First-principles data

LDA predicts that MgIn3 (I4/mmm) has an atomic volume of 23.6 Å³ per atom.
PBE gives RhIrO4 (Cmmm) a density of states within about 0.2 eV of the Fermi energy of 0.544 states/eV per atom.
PBE gives monoclinic CsYNi<sub>4</sub>As<sub>4</sub> (C2/m) a formation energy from the elements of -0.49 eV/atom.
LDA predicts that trigonal Ga<sub>4</sub>SeS<sub>3</sub> (P3m1) ((0001)-plane biaxial strain: -0.75%) has a calculated bandgap of 1.36 eV.
r2SCAN gives MnZn3P2O9 (C2/m) a net magnetization of 0.00 μB per atom.
LDA gives tetragonal NaSrGa<sub>6</sub> (P4/mmm) a density of states within about 0.2 eV of the Fermi energy of 0.457 states/eV per atom.
LDA predicts that monoclinic Pt<sub>2</sub>PdNiSi<sub>4</sub> (Pm) has a total density of states (TDOS) at E<sub>F</sub> of 0.265 states/eV per atom.
r2SCAN predicts that ZrHf3N4 (C2/m) (on the lattice of ZrTi3N4) has a density of states within about 0.2 eV of the Fermi energy of 0.258 states/eV per atom.